DFT results

## Cd3Hg3RbGeAs3S12 (R3)
r²SCAN+rVV10 results
net magnetization: 0.00 μB/atom

## In2Cu2Se3S (C2)
DFT-r2SCAN results
net magnetization: 0.00 μB/atom